Simulation summary

compound; system; functional; remark; result
threefold-coordinated Si atom (two Si neighbors, one O neighbor, one dangling bond) near the substrate interface in Si(001)/SiO2/HfO2 model 2; in the silicon layer, 0.6 Å away from interface 4 with SiO2, bottom (001) face; HSE; "one site in one model; this method failed its lab check"; "transition level above valence band of Si (+1/0) 0.20 eV; transition level above valence band of Si (0/-1) 1.13 eV"
O dangling bond on a single Si near the SiO2/Si(001) interface (model 4); at a depth of 7.4 Å in amorphous SiO2 from interface 1; HSE; "one site in one model; this method missed its lab check"; "transition level above valence band of Si (0/-1) 0.01 eV; transition level below conduction band of Si (0/-1) 1.11 eV; transition level above valence band of amorphous SiO2 (0/-1) 3.59 eV; transition level below conduction band of amorphous SiO2 (0/-1) 3.88 eV"
interstitial H near the interfaces of Hf0.5Zr0.5O2 on an interfacial SiO2 layer on Si(001); 2.8 Å into the amorphous SiO2 from interface 3, the second interface of SiO2 with Hf0.5Zr0.5O2, bonded to 1 O at charge +1, bonded to 1 Hf at charge -1; HSE; "one site in one model; this method missed its lab check"; "transition level above valence band of Si (+1/-1) 0.73 eV; transition level below conduction band of Si (+1/-1) 0.40 eV; transition level above valence band of amorphous Hf0.5Zr0.5O2 (+1/-1) 4.02 eV; transition level below conduction band of amorphous Hf0.5Zr0.5O2 (+1/-1) 1.29 eV; transition level above valence band of amorphous SiO2 (+1/-1) 4.55 eV; transition level below conduction band of amorphous SiO2 (+1/-1) 2.93 eV"
silicon vacancy (V_Si) in the vicinity of the Si(001)-Si3N4 interface; 9.3 Å into the Si from interface 2, at a site bonded to 4 Si; HISS; "one site in one model; a nearby site is lower; a lower state of another sort isn't counted; the same calculation in HSE06 missed its lab check"; "transition level above valence band of Si (+2/+1) 0.11 eV; transition level above valence band of Si (+1/0) 0.51 eV"